First-principles data

Sc3Sb2Te (I4/mmm) | r2SCAN | K0: 69 GPa
Li3DyP2 (P-3m1) | r2SCAN | K0: 66 GPa
Mg6Rh5Au (Cmmm) | r2SCAN | K0: 123 GPa
Pt7Cu5 (Pmm2) | r2SCAN | K0: 222 GPa